{"compound": "CsKCd2As2", "space_group": "P4mm", "method": "r2SCAN+rVV10", "VB1–VB2 splitting [eV]": 0.00}
{"compound": "Ba₄AsPBr₂", "space_group": "#10", "method": "r2SCAN+rVV10", "VB1–VB2 splitting [eV]": 0.01}
{"compound": "La2Pt2O7", "space_group": "Fd-3m", "method": "r2SCAN", "VB1–VB2 splitting [eV]": 0.00}
{"compound": "Sr4N2ClF", "space_group": "R-3m", "method": "r2SCAN", "VB1–VB2 splitting [eV]": 0.00}
{"compound": "In₂BaAs₂", "space_group": "#10", "method": "r2SCAN+rVV10", "VB1–VB2 splitting [eV]": 0.19}
{"compound": "La3AsO3", "space_group": "R-3", "method": "r2SCAN", "VB1–VB2 splitting [eV]": 0.27}
{"compound": "C₁₀H₁₂IN₅O₃", "space_group": "#4", "method": "r2SCAN+rVV10", "VB1–VB2 splitting [eV]": 0.03}
{"compound": "MgHoCsCl₆", "space_group": "#149", "method": "r2SCAN+rVV10", "VB1–VB2 splitting [eV]": 0.00}
{"compound": "vacancy-ordered double perovskite PdK₂Cl₆", "space_group": "#225", "method": "r2SCAN", "VB1–VB2 splitting [eV]": 0.00}
{"compound": "MgRaS₂", "space_group": "#59", "method": "r2SCAN+rVV10", "VB1–VB2 splitting [eV]": 0.00}
{"compound": "BaCaMgSbAs", "space_group": "Cmc21", "method": "r2SCAN+rVV10", "VB1–VB2 splitting [eV]": 0.10}
{"compound": "CeLiF₅", "space_group": "#88", "method": "r2SCAN", "VB1–VB2 splitting [eV]": 0.00}
{"compound": "GeNb2O6", "space_group": "Cc", "method": "r2SCAN", "VB1–VB2 splitting [eV]": 0.76}
{"compound": "AlZnKF₆", "space_group": "#62", "method": "r2SCAN", "VB1–VB2 splitting [eV]": 0.00}
{"compound": "C13H15N5O2S", "space_group": "P-1", "method": "r2SCAN+rVV10", "VB1–VB2 splitting [eV]": 0.00}
{"compound": "Bi₃SbS₆", "space_group": "#36", "method": "r2SCAN+rVV10", "VB1–VB2 splitting [eV]": 0.33}
{"compound": "CsOsO3N", "space_group": "Pnma", "method": "r2SCAN", "VB1–VB2 splitting [eV]": 0.00}
{"compound": "Ga₂(TeO₃)₃·3H₂O", "space_group": "#161", "method": "r2SCAN", "VB1–VB2 splitting [eV]": 0.00}
{"compound": "LiBH₄", "space_group": "#62", "method": "r2SCAN", "VB1–VB2 splitting [eV]": 0.06}
{"compound": "TlIn2F7", "space_group": "Cmmm", "method": "r2SCAN", "VB1–VB2 splitting [eV]": 1.06}
{"compound": "C₆H₆KNaO₇", "space_group": "#2", "method": "r2SCAN+rVV10", "VB1–VB2 splitting [eV]": 0.02}
{"compound": "Sn₂Sr₅Te₂", "space_group": "#64", "method": "r2SCAN+rVV10", "VB1–VB2 splitting [eV]": 0.00}
{"compound": "Y4GeO8", "space_group": "Pnma", "method": "r2SCAN", "VB1–VB2 splitting [eV]": 0.00}
{"compound": "SnCdAg₂S₄", "space_group": "#31", "method": "r2SCAN+rVV10", "VB1–VB2 splitting [eV]": 0.11}